1. monoclinic PbBi (C2/m), under uniaxial strain of -1% in the [100] direction: PBE longest Pb–X distance (X = first-shell neighbor) 3.405 Å, average transverse strain 0.452 %
2. monoclinic Pb3ZrTi2O9 (Pm), biaxial ε_∥ = +0.75%, (001) plane: PBEsol longest Pb–X distance (X = first-shell neighbor) 2.875 Å, out-of-plane strain normal to (001) -0.658 %